1. gas-phase dissociative ionization e⁻ + Ge(CH2SiMe3)Cl3 → Ge(CH2SiMe3)Cl2 + Cl⁺ + 2 e⁻: B2GP-PLYP-D3(BJ)//ωB97X-D3(BJ) (remark: not checked against measurements) thermochemical reaction threshold ΔE(0 K) 16.86 eV
2. gas-phase reaction e + GeH3(CF3) → CF3⁺ + GeH3 + 2e: CCSD(T)//ωB97X-D3(BJ) (remark: not checked against measurements) thermochemical reaction threshold ΔE(0 K) 12.34 eV
3. polar dissociation of gaseous SiH2(NiPr2) under electron impact (negative ion: SiH2⁻, positive ion: rearranged NiPr2⁺): CCSD(T)//ωB97X-D3(BJ) (remark: not checked against measurements) thermochemical reaction threshold ΔE(0 K) 6.96 eV
4. dissociative electron attachment to gas-phase MnO(OH) producing MnO⁻ and OH: PBE0-D3(BJ)//ωB97X-D3(BJ) (remark: not checked against measurements) thermochemical reaction threshold ΔE(0 K) 2.38 eV
5. the gas-phase dissociative electron attachment e⁻ + TeS2 → TeS + S⁻: CCSD(T)//ωB97X-D3(BJ) (remark: not checked against measurements; spin-contaminated) thermochemical reaction threshold ΔE(0 K) 0.49 eV
6. the gas-phase ion-pair formation e⁻ + Hf(NMe2)2 → Hf(NMe2)⁺ + NMe2⁻ + e⁻: r2SCAN-D4//ωB97X-D3(BJ) (remark: not checked against measurements) thermochemical reaction threshold ΔE(0 K) 9.17 eV
7. gas-phase dissociative electron attachment e⁻ + PMe2(SMe) → PMe2⁻ + SMe: r2SCAN-D4//ωB97X-D3(BJ) (remark: not checked against measurements) thermochemical reaction threshold ΔE(0 K) 2.25 eV
8. the gas-phase dissociative ionization e⁻ + GeMe2(CF3) → GeMe(CF3) + CH3⁺ + 2 e⁻: B2GP-PLYP-D3(BJ)//ωB97X-D3(BJ) (remark: not checked against measurements) thermochemical reaction threshold ΔE(0 K) 11.82 eV
9. Cl⁻ production by DEA to gas-phase MoFCl with MoF as the neutral fragment: r2SCAN-D4//ωB97X-D3(BJ) (remark: not checked against measurements) thermochemical reaction threshold ΔE(0 K) 0.50 eV
10. gas-phase dissociative ionization e⁻ + BMe2(OCH2CF3) → BMe(OCH2CF3)⁺ + CH3 + 2 e⁻: B2GP-PLYP-D3(BJ)//ωB97X-D3(BJ) (remark: not checked against measurements) thermochemical reaction threshold ΔE(0 K) 10.40 eV
11. electron-induced loss of a singly charged chlorine cation from gas-phase RhCl(CO) leaving neutral Rh(CO) and 2 free electrons: PBE0-D3(BJ)//ωB97X-D3(BJ) (remark: not checked against measurements; a ground state's spin is unsure) thermochemical reaction threshold ΔE(0 K) 16.37 eV
12. the gas-phase dissociative ionization e⁻ + CHBr → CBr⁺ + H + 2 e⁻: B2GP-PLYP-D3(BJ)//ωB97X-D3(BJ) (remark: this method's mean absolute error is over its lab check's limit; a ground state's spin is unsure) thermochemical reaction threshold ΔE(0 K) 12.04 eV